LDA+U run on LaVO4 [P21/c], As substituting for O (site 1 of 4), 1 in 16 finished: net spin moment of the cell = 1 μB, largest spin moment on one atom = 0.304 μB
optB88-vdW run on Cs4ZnAs2 [R-3m], (11-20) surface, 9.2 Å film finished: theoretical smallest direct gap = 0.377 eV
GGA-PBEsol run on rhombohedral MoRu3Ge4 [R3] finished: volume = 14 Å³ per atom
HSEsol run on monoclinic PdAu6In2(010) [C2/m], 6.2 Å film finished: theoretical band gap = 0.0 eV
GGA-PBEsol run on YCuP, (11-20) film, about 8 Å thick (on the ordered crystal's own axes), with Au for the outermost Cu finished: work function = 4.5 eV
GGA-PBEsol run on tetragonal Nb3Cu2 [I4/mmm] finished: density of states within about 0.2 eV of the Fermi level = 0.628 states/eV per atom, shear modulus (Hill average) = 62.21 GPa, Young's modulus (Hill average) = 166.9 GPa, elastic constant C11 = 243.2 GPa, elastic constant C12 = 151.8 GPa, elastic constant C13 = 123.6 GPa
GGA-PBEsol run on tetragonal CaPd2Au4 [I4/mmm] finished: density of states within about 0.4 eV of the Fermi level = 0.374 states/eV per atom
GGA-PBEsol run on cubic Mg2NiCu [Fm-3m], Au_Cu, 1 in 8 finished: density of states within about 0.4 eV of the Fermi level = 0.437 states/eV per atom
r²SCAN run on fergusonite yttrium orthoniobate, Mn_Nb, 1 in 4 finished: substitution energy = 5.3 eV
GGA-PBEsol run on ScPtIn2 [Cmcm], (001) surface, 15.1 Å film finished: theoretical band gap = 0.0 eV
HSE06 run on Y2Pt2In3 [C2/m], (110) surface, 11.9 Å film (remark: doubtful: it includes the strain energy of another functional's geometry) finished: surface energy = 1.3 J/m²
HSE06 run on trigonal BaLa2Co(11-20) [P-3m1], 8.1 Å film finished: theoretical band gap = 0.0 eV